According to r2SCAN meta-GGA, tetragonal HfCu2Ga2 (P4/nmm) has an imaginary part of the interband dielectric function at 0.5 eV of 55, an imaginary part of the interband dielectric function at 0.75 eV of 47, an imaginary part of the interband dielectric function at 1 eV of 33, an imaginary part of the interband dielectric function at 1.25 eV of 22, an imaginary part of the interband dielectric function at 1.5 eV of 16 and an imaginary part of the interband dielectric function at 2 eV of 15.

According to HSE06 hybrid DFT, orthorhombic Ba4GeSiS8 (Pmc21) has a calculated energy band gap of 3.6 eV.

According to r2SCAN+U+rVV10, monoclinic Tl2MnFeCl6 (C2/m) has a formation energy relative to the convex hull of 16 meV atom⁻¹, a density of 5.03 g/cc and a ΔH_f (incl. SOC) of -1.300 eV/atom.

According to r2SCAN meta-GGA, tetragonal Ba2Mg (P4/mmm) has a bulk resistivity times mean free path along the axis where the product is largest of 59.9 ×10⁻¹⁶ Ω m² and a transport spin polarization P_t of 7 %.